Simulation summary

| formula | space group | system | theory | remark | result |
|---|---|---|---|---|---|
| ScYO3 | No. 156 | - | PBE+D3(BJ) | without LO-TO splitting | highest zone-center phonon 552 cm⁻¹ |
| Janus SnSSe | No. 156 | - | r²SCAN+D3(BJ) | - | volume 24.6 Å³ per atom |
| Ta3ZrSi4C8 | No. 119 | - | DFT (PBEsol) | - | density 7.013 g/cm³; mean distance to the nearest neighbour 1.965 Å; lattice constant a 6.457 Å; lattice constant c 9.571 Å; mean distance from the Zr site to its 4 nearest neighbours 2.155 Å |
| Mo3WS8 | No. 44 | [001] axis strained uniaxially by -2% | r²SCAN+D3(BJ) | - | longest distance from Mo to its first shell of neighbours 2.403 Å; mean transverse strain 0.390 % |
| PbGeSi4N8 | Pm | - | DFT (PBE) | - | calculated smallest direct gap 1.933 eV |
| PbSi5N8 | R-3m | +4.5% biaxial strain in the (0001) plane, other dimensions held | DFT (PBEsol) | - | calculated band gap 0.70 eV |
| YF3 | No. 225 | - | GW (G0W0@PBE) | - | calculated smallest direct gap 9.325 eV |
| CdI2-type HfS2 | - | under biaxial strain of -1.2% in the (0001) plane | revPBE | - | calculated smallest direct gap 1.752 eV |
| Y2GaInN4 | No. 111 | under biaxial strain of +1.5% in the (100) plane | GLLB-SC | - | calculated band gap 1.64 eV |
| Al4Co | No. 68 | at the lattice parameters of PdAl4 | DFT (PBEsol) | - | calculated band gap 0.00 eV |
| LiAuMoCl6 | R3 | - | rev-vdW-DF2 | - | formation energy -1.00 eV per atom |
| Ag2LiSbI6 | No. 83 | - | DFT (PBE) | doubtful: the gap is so narrow that the bands may be inverted | electron effective mass 0.04 electron masses |